Task: estimate the HSE06 on r2SCAN geometries result for an O atom (bonded to 2 In, 1 Ga and 1 Zn at 1.90 to 2.26 Å) in a-InGaZnO₄ at a low density of 5.53 g/cm³ (defect-free, melt-quenched sample 7) (remark: such values missed their lab check; a learned potential made the glass).
Answer: oxygen-17 quadrupolar coupling C_Q 3.68 MHz